DFT results

- aqueous [Zn(C3H2O4)2(H2O)]²⁻, trigonal bipyramidal, singlet, ligand bound by 4 carboxyl O; ligand, in any protonation state: malonate: B3LYP-D4/C-PCM with no outer waters shortest distance from Zn to a coordinated carboxyl O atom 2.019 Å, maximum Zn–O(carboxyl) bond distance 2.060 Å, distance between zinc and the coordinated water oxygen 2.115 Å